At the r2SCAN+rVV10 with HSE06 band edges level, Cl substituting for S (ClS) in AsAuS (Pca2₁, #29) shows a (+/0) donor level above the valence band of 0.52 eV, a (+/0) donor level below the conduction band of 0.32 eV, a (0/−) acceptor level above the valence band of 0.60 eV and a (0/−) acceptor level below the conduction band of 0.24 eV.